When the (001) facet of tetragonal BaO₂ is calculated with r²SCAN+rVV10, the valence band maximum below the vacuum level is 4.64 eV.